- S2Ta3 (space group I4/mmm, tetragonal): r2SCAN+D3(BJ) a 3.304 Å, c lattice constant 15.60 Å, density 11.84 g/cm³, avg. NN distance r_NN 2.567 Å, mean interatomic distance between sulfur and its 5 nearest neighbouring atoms 2.567 Å
- N3WZr2 (space group C2/m, monoclinic): HSE06 hybrid DFT electronic density of states near the Fermi level (within about 0.4 eV) 0.279 states/eV per atom
- SrBi2O6 (space group P-31m), at 6 GPa: DFT-LDA theoretical energy band gap 1.36 eV; vs experiment: SrBi2O6 (P-31m) at ambient pressure: optical gap 1.93 eV (diffuse reflectance)
- Sc2ZnSnO6 (space group R3): DFT (PBEsol) (remark: without LO-TO splitting) top zone-centre optical mode 632 1/cm
- TaW (space group P21/m): r2SCAN meta-GGA electron-phonon resistivity at 300 K 8.5 μΩ cm
- AuPdSn4 (space group P4/mmm, tetragonal): SevenNet-l3i5 (machine-learned potential) atomic volume 24.9 Å³/atom
- ordered Rb0.5Na0.25Li0.25Br (space group P4mm, tetragonal): WC ΔE_f -1.72 eV/atom
- Mg4PbSeTe4 (space group I4/mmm, tetragonal), at a pressure of 4 GPa: DFT (PBEsol) theoretical energy band gap 0.38 eV
- Ag2GeMgSe4 (space group I-4, tetragonal): DFT (PBEsol) elastic modulus C13 48.31 GPa, elastic modulus C33 65.15 GPa, elastic modulus C44 19.23 GPa, polycrystalline Poisson's ratio ν (Hill average) 0.377, longitudinal sound velocity v_l (polycrystalline) 3.775 km s⁻¹, aggregate shear-wave velocity V_S 1.675 km s⁻¹
- cuprous cyanide (space group P6mm, hexagonal), at the lattice parameters of AuCN: r2SCAN+D3(BJ) (remark: without LO-TO splitting) top zone-centre optical mode 2138 1/cm
- Al3MnRh2 (space group P4/mmm, tetragonal), under biaxial strain of +3% in the (110) plane: r2SCAN meta-GGA electronic density of states near the Fermi level (within about 0.2 eV) 0.301 states/eV per atom, spin polarization ratio near the Fermi energy -20.15 %, maximum site-projected spin moment 3.205 Bohr magnetons, total energy per atom referenced to zero strain 20.35 meV atom⁻¹, average in-plane normal stress (+ tensile, − compressive) 7.485 GPa
- ordered Na0.5Li1.5SrSe2 (space group Cm, monoclinic): PET-MAD-S 1.6 (machine-learned potential) G_VRH 23.01 GPa, Hill-averaged Young's modulus 57.28 GPa, highest Γ-point phonon frequency of the simulation cell 348.0 1/cm, excess enthalpy over a mechanical mixture of P-3m1 Li2SrSe2 and P-3m1 Na2SrSe2 16.77 meV atom⁻¹, polycrystalline Poisson's ratio ν (Hill average) 0.244, longitudinal sound velocity v_l (polycrystalline) 4.325 km s⁻¹